{"formula": "TiNi₂Ga deposited on BAs(110)", "xc": "r2SCAN", "interfacial energy σ [J/m^2]": 1.15}
{"formula": "Ru3Al on amorphous SiO2", "xc": "r2SCAN", "remark": "a learned potential made the glass", "effective gate work function φm,eff [eV]": 4.290, "vacuum work function of the electrode cleaved from the insulator [eV]": 4.466, "unrelaxed work of separation [J/m^2]": 0.922}